We ran ωB97M-V//ωB97X-D3(BJ) on gaseous ScMe2(OH) (name: hydroxodimethylscandium) and found that its Sc 4s component of the MO hosting the attached electron after geometry relaxation of the anion is 34 %, its Sc 3d component of the MO hosting the attached electron after geometry relaxation of the anion is 30 %, its weight of the relaxed anion's excess-electron orbital outside the span of the occupied free-atom shells is 30 % and its root-mean-square (RMS) radius of the orbital occupied by the extra electron in the geometry-optimized anion is 2.6 Å.